DFT results

Compound  Space group  Method  Result  experimental value
tetragonal GeSnO₂  P4mm  r²SCAN  computed Eg^dir 2.095 eV  -
C40 WSi₂  -  HSE06  computed band gap 0.43 eV  WSi2 (hexagonal, P6222): band gap 0.4 eV (film, from temperature dependence of resistivity, resistivity versus temperature)
BC8 Ge  -  Tersoff (force field)  modulus of rigidity (Hill average) 37.67 GPa; E_VRH 96.25 GPa; ΔE relative to the 2H diamond structure 262.9 meV atom⁻¹; Poisson's ratio from the Hill-averaged bulk and shear moduli 0.278; estimated Vickers hardness (empirical correlation) 5.688 GPa; longitudinal sound velocity vl (polycrystalline) 4.614 km s⁻¹  Ge (Fd-3m): shear modulus 54.6 GPa, Young's modulus 133 GPa (single crystal, 298 K, whisker, along its axis), Poisson's ratio 0.26 (296 K), microindentation hardness 800 kgf/mm² (single crystal), longitudinal speed of sound 5400 m/s
TiW2  P-3m1  rev-vdW-DF2  mean density of states in a window of roughly ±0.2 eV centred on EF 1.049 states/eV per atom; average vF 3.831 10⁵ m/s  -